Computed values

## dissociation of adsorbed HCOOH into adsorbed HCOO and H on Ru(10-11)
RPBE//rev-vdW-DF2 results
remark: not checked against measurements
reaction energy E$_{rxn}$, non-interacting separate adsorbates: -1.32 eV

## dissociation of adsorbed MoO$_{2}$Br into adsorbed MoO$_{2}$ and Br on Mo(111)
r2SCAN+rVV10//rev-vdW-DF2 results
remark: this method puts whole depositions too far uphill
reaction energy E$_{rxn}$, non-interacting separate adsorbates: -0.22 eV